When the band of the symmetric C-H stretch of CH3 bonded to In (2 modes per cell) at the reacting site after the step O-H* + InMe3 → O-InMe2* + CH4 on α-cristobalite SiO2(101) with 4.9 single silanols per nm² (1.6 nm² cell) is calculated with PBEsol (remark: not checked against measurements; the product may have lower forms), the infrared intensity per cell for polarization perpendicular to the surface is 1.9 km/mol. When Ru(0001), with a quarter layer of O in hcp hollows (2×2), after adsorbing 7.9 F per nm² (1.01 nm² cell) is calculated with r2SCAN+rVV10 (remark: from a provisional projection), the mean ICOHP per F–Ru bond, added F with 1 Ru neighbours is -4.12 eV and the ICOBI bond index of the F–Ru bonds, averaged over added F with Ru coordination number 1 is 0.47. We ran r2SCAN on 3C-SiC (F-43m) with Ge on 3.12% of the C sites (1.5×10²¹ cm⁻³) (periodic array of neutral dopants, at the undoped r2SCAN lattice, no spin-orbit coupling) (remark: not checked against measurements) and found that its ΔEC on doping (host-core aligned) is -0.021 eV, its conduction-band-edge spectral weight after doping is 98 % and its Ge-projected weight of the conduction-band edge is 2.5 %. When polar orthorhombic HfO₂ (space group 29) with cation-site Cd at 3.12% and compensating O vacancies on 1.56% of the O sublattice (stress-free, one quasi-random Hf31CdO63 cell) is calculated with r2SCAN, the mean strain-clamped static permittivity, electronic plus ionic is 21.4, the κ along the long axis a (static, fixed strain) is 19.2, the constant-strain static dielectric constant, b-axis component is 22.9 and the low-frequency dielectric constant along [001], the polar axis, at constant strain is 22.2. When a Ga atom (neighbours O at 1.83, 1.85 and 1.94 Å; nearest metal Ga at 3.06 Å; 1.91 Å from the defect) with the most spin in its sphere at an O vacancy (charge +1; the missing O was bonded to 3 Ga; nearest metals Ga at 1.9 Å, Ga at 2.2 Å, Ga at 2.6 Å, Ga at 2.7 Å and Ga at 2.9 Å) in amorphous Ga2O3 is calculated with HSE06 on r2SCAN geometries (remark: not checked against measurements; a learned potential made the glass; this method's Ga and In couplings were 30 to 70% too small in two measured radicals; the isotropic part lacks core polarization; this form is never the stable one in HSE06), the isotropic ⁶⁹Ga hyperfine interaction A_iso is 2999 MHz, the smallest-magnitude principal component of the ⁶⁹Ga HFC tensor is 2926 MHz, the ⁶⁹Ga hyperfine coupling Ayy (intermediate-magnitude principal value) is 2928 MHz and the ⁶⁹Ga hyperfine coupling Azz (largest-magnitude principal value) is 3142 MHz. We ran ωB97M-V/SMD//B3LYP-D4 on the Sn–O bond-breaking step in the wet etching of SnO₂ (modeled by the Sn(OH)₃-OSn(OH)₃ cluster) by aqueous HO₂⁻ with retention of the etchant's O–O bond (3 further explicit waters, etchant at 1 mol/L, a path on which the metal first binds the new group) (remark: this method missed its lab check; the metal has fewer neighbors than in many solids, so may react far more easily than its film; the metal may hold too few waters; ωB97M-V's barriers on metals are below measured ones; forms with a further bridge, which can be much lower, were left out) and found that its contribution of the gas-phase electronic energy to Δ‡G at T = 25 °C is 82.1 kJ/mol, its continuum solvation contribution to the Gibbs energy of activation at 25 °C is -38.8 kJ/mol, its ΔZPE‡ at 25 °C is -3.8 kJ/mol, its thermal enthalpy contribution to the Gibbs free energy of activation at 25 °C is 0.4 kJ/mol and its -TΔS term in the Gibbs free energy barrier at 25 °C is -1.8 kJ/mol. When NbRh₃ in #221 is calculated with r2SCAN (remark: not checked against measurements), the Nb s contribution to the projected density of states at the Fermi level is 3 %, the percentage Nb p character of the projected density of states at the Fermi level is 1 %, the Nb d contribution to the projected density of states at the Fermi level is 12 %, the Rh s contribution to the projected density of states at the Fermi level is 3 %, the percentage Rh p character of the projected density of states at the Fermi level is 4 % and the Rh d contribution to the projected density of states at the Fermi level is 77 %. We ran CCSD(T)//ωB97X-D3(BJ) on the gas-phase reaction e + TaH₂F₃ → TaHF₃ + H⁺ + 2e (remark: not checked against measurements) and found that its thermochemical threshold Eth(0 K) is 16.43 eV. We ran ωB97M-V//r2SCAN+rVV10 on GeH₄-adsorbed hydroxylated m-HfO₂ (1̄11) surface, 2.3 bridging and 2.3 terminal OH groups/nm² (coverage 0.76 per nm², intact) (remark: not checked against measurements) and found that its electronic adsorption energy ΔE_ads, exothermic negative is -0.50 eV. We ran RPBE ΔSCF on r2SCAN+rVV10 geometries on a C atom (bonded to 3 H and Si; one of 3 alike) of intact adsorbed SiMe3(NMe2) on clean TiN(100) surface (coverage 0.86 per nm²) (remark: not checked against measurements; the hole is probably overscreened in this small cell) and found that its C 1s core-electron binding energy shift (ΔCEBE) from C with 3 H and one Si as bonded neighbours in an isolated DMATMS molecule, adsorbate-free work function added is -1.44 eV. We ran HSE06 (relaxed in HSE06) on interstitial O in amorphous InGaZnO4 (cooled at 270 K/ps) (at a site where it rests at charge 0 as a peroxide ion, with O bonded to In at 2.16 Å, In at 2.19 Å, Zn at 2.37 Å, and O bonded to Zn at 1.96 Å, Zn at 2.06 Å, Fermi level at the conduction band minimum, against ½O2) (remark: a learned potential made the glass; not checked against measurements, and a related check on crystals missed; one site in one model) and found that its charged-state formation energy (q = 0) is 0.74 eV and its charged-state formation energy (q = -2) is -1.13 eV. We ran r2SCAN on substitutional N at the O site in a-InGaZnO with In:Ga:Zn = 5:1:3 (charge -1, as a nitride ion, with N bonded to Zn at 1.97 Å, In at 2.08 Å, In at 2.12 Å, In at 2.26 Å) (remark: a learned potential made the glass) and found that its harmonic frequency of the defect's highest localized mode with the host clamped is 682 cm-1 and its QTAIM charge of that N atom is -1.51 e. When the gas-phase ligand exchange AlH(CH3)2 + Si2H6 → AlH2(CH3) + CH3SiH2SiH3 is calculated with ωB97M-V//ωB97X-D3(BJ) (remark: not checked against measurements), the ΔH‡(298 K) relative to separated reactants on the singlet surface is 87.3 kJ/mol. When the gas-phase reaction SnH3F → SnH2 + HF is calculated with r2SCAN-D4//PBE0-D3(BJ) (remark: not checked against measurements), the ΔH_rxn at 298 K is 146.1 kJ/mol. When the reaction Ir(EtCp)(CO)2* + O* → Ir(EtCp)(CO)* + CO2* on Ir(111) is calculated with rev-vdW-DF2 (remark: this method puts whole depositions too far uphill), the energy of reaction with all species adsorbed separately is 0.23 eV. We ran ωB97X-D3(BJ) on gaseous Ir(EtCp)2⁻ (singlet, anion of: bis(ethylcyclopentadienyl)iridium) and found that its zero-point energy correction is 7.592 eV. We ran r2SCAN on the point defect Auᵢ in TaSi₂ (tantalum disilicide) in #180 and found that its partial charge on gold from Bader analysis is -2.59 e, its local magnetic moment on Au is 0.0 μB, its relaxation volume ΔV_rel is 27.8 Å³, its minimum Au-Si distance is 2.26 Å and its minimum Au-Ta distance is 2.74 Å. We ran r2SCAN on an extra Ga atom in hydrogenated amorphous silicon, with 10% H (charge +1, mean over cells' lowest sites) (remark: this method missed its lab check; a learned potential made the glass) and found that its NN distance around Ga is 2.44 Å. We ran r2SCAN + T-matrix and Boltzmann transport on the point defect Hf_Si in 4H-silicon carbide in #186 (4H polytype, quasi-cubic (k) Si site, neutral, 1e20 defects/cm³) (remark: this method missed its lab check) and found that its mean phonon scattering rate at 2 THz due solely to defect-induced IFC changes is 0.26 ns⁻¹, its mean phonon scattering rate at 3 THz due solely to defect-induced IFC changes is 1.5 ns⁻¹, its mean phonon scattering rate at 4 THz due solely to defect-induced IFC changes is 5.8 ns⁻¹, its mean phonon scattering rate at 6 THz due solely to defect-induced IFC changes is 76 ns⁻¹, its mean phonon scattering rate at 8 THz due solely to defect-induced IFC changes is 130 ns⁻¹ and its mean phonon scattering rate at 12 THz due solely to defect-induced IFC changes is 35 ns⁻¹. We ran r2SCAN+rVV10//rev-vdW-DF2 on the loss of one H atom from adsorbed CCHNHC to the Ni(111) surface, leaving CCHNC* and H* (remark: not checked against measurements) and found that its energy of reaction with all species adsorbed separately is 0.06 eV. We ran transition-state theory on CCSD(T)//PBE0-D3(BJ) on the gas-phase reaction Si(NHEt)(OMe)3 → SiH(OMe)3 + HN=CHMe (remark: not checked against measurements) and found that its lg(k∞/s⁻¹) at T = 200 °C is -23.2, its lg(k∞/s⁻¹) at T = 300 °C is -16.8 and its lg(k∞/s⁻¹) at T = 400 °C is -12.4. When an isolated W adatom on W(110) with in-surface In at a concentration of 1/4 ML is calculated with PBEsol (remark: the same calculation in r2SCAN+rVV10 missed its lab check on metal adatoms; the adatom is metastable, as it's lower once it enters or rearranges the surface; the added element's arrangement is assumed), the Ead, free-atom reference (negative for exothermic adsorption) is -7.247 eV. We ran scalar-relativistic r2SCAN on a pair of neutral Mg and Y atoms in vacuum (lowest electronic state found, the interaction energy over the bare nuclei's repulsion) (remark: not checked against measurements) and found that its Coulomb screening function at an internuclear distance of 0.5 Å is 0.0723, its Coulomb screening function at an internuclear distance of 0.6 Å is 0.0490, its Coulomb screening function at an internuclear distance of 0.7 Å is 0.0339, its Coulomb screening function at an internuclear distance of 0.8 Å is 0.0246, its Coulomb screening function at an internuclear distance of 0.9 Å is 0.0187 and its Coulomb screening function at an internuclear distance of 1 Å is 0.0145. We ran PBE0-D3(BJ) on gaseous Bi(NMe2)2 and found that its total dipole moment is 0.73 D, its ε_HOMO is -4.76 eV, its theoretical E_LUMO − E_HOMO is 2.59 eV, its zero-point vibrational energy (ZPVE) is 425.3 kJ/mol, its entropy at 298 K and standard pressure is 442 J/(mol K) and its calculated harmonic wavenumber of the strongest IR absorption band is 2949 cm-1. We ran ωB97X-D3(BJ) on the reactant complex of the gas-phase reaction Si(CH3)3(OCH3) + Si(OOH)(OSiH3)3 → Si(CH3)3(OOSi(OSiH3)3) + CH3OH (singlet; second reactant: a molecular model of a hydroperoxide; surface modeled: silica) and found that its relative entropy at 298 K and 1 bar (vs. separated reactants) is -203.9 J/(mol K) and its Hirshfeld partial charge summed over the first reactant's atoms is 0.14 e. We ran PBEsol ΔSCF on r2SCAN+rVV10 geometries on a P atom (bonded to 3 H, and to Ru of the surface) of intact adsorbed PH3 on bare RuAl(110) (coverage 1.00 per nm²) (remark: its lab check passed, but had no case like this; at best metastable, as a reacted form is lower) and found that its P 2p3/2 XPS peak position on a Fermi-referenced binding-energy scale calibrated with one measured line is 130.53 eV. When an In atom (bonded to 5 O; 3.63 Å from the defect) at an O vacancy holding two H (charge 0; as two H on metals; the missing O was bonded to 4 In; nearest metals In at 2.0 Å, In at 2.2 Å, In at 2.3 Å, In at 2.6 Å and In at 3.7 Å) in am-In₂O₃ is calculated with HSE06 on r2SCAN geometries (remark: such values missed their lab check, which had only other elements; a learned potential made the glass), the ¹¹⁵In NMR quadrupolar coupling parameter C_Q is -146 MHz. When the ligand transfer Cl* + H(Me2amd) → Me2amd* + HCl (Me2amd = N,N'-dimethylacetamidinate), which hands Me2amd to a top Mg atom (originally bonded to 5 Cl) on MgCl₂(101̄4) surface (1.56 nm² cell) is calculated with ωB97M-V//r2SCAN+rVV10 (remark: r2SCAN+rVV10 missed its lab check on barriers; a lower path may exist; the product has a lower form; the saddle may be that of another motion), the overall activation barrier including product desorption (maximum energy increase from any state to a subsequent one) is 2.47 eV. We ran DD-PBE0 on substitutional F at the O site in a-InGaZnO with In:Ga:Zn = 2:1:3 (at an O site originally bonded to Ga at 1.87 Å, Zn at 1.97 Å, Zn at 2.02 Å, Zn at 2.20 Å) (remark: a learned potential made the glass; not checked against measurements; one site in one model; includes a lasting rearrangement of the glass) and found that its trap depth Ec − Et (1−/1+) is -0.43 eV. We ran rev-vdW-DF2 on S substituting for one Rh atom 4.5 Å beneath the stepped Rh(211) surface (remark: this method missed its lab check on pure metals; run without spin, though it may be magnetic) and found that its energy to replace one rhodium atom with sulfur, using gaseous H₂S minus H₂ as the source and solid rhodium as the sink is 1.09 eV. We ran r2SCAN on HSE06 geometries on the (V_Al + V_O) complex in theta-alumina (charge +2, spin 3/2, on the Al site with 4 O at a mean 1.77 Å and the O site with 3 Al at a mean 1.83 Å, about Cs symmetry, nucleus: Al with 4 O at 1.76 to 1.79 Å, 5.98 Å from the atom with the most spin, mean of 2 alike) (remark: the ground state is unsure) and found that its ²⁷Al quadrupolar coupling constant is -6.76 MHz and its Voronoi atomic spin population ρ is -0.003 electrons. We ran r2SCAN on r2SCAN+rVV10 geometries on a cubic ZrO₂ (111) slab model (space group P4̄3m, 5 cation layers, no substrate) (with 4 H2O taken up on each face per 45 Å² cell) (remark: not checked against measurements; the film left that phase as it relaxed, and what it became depends on the search; some molecules are loosely bound and turn easily; sensitive to the arrangement of H) and found that its vacuum-level difference ΔE_vac between the two sides (absolute value) is 0.54 eV.